DFT results

We ran PET-OMat-S (machine-learned potential) on Ti2V2C3 (R-3m) (remark: doubtful: the cell is unstable against strain in DFT) and found that its bulk elastic modulus is 194 GPa.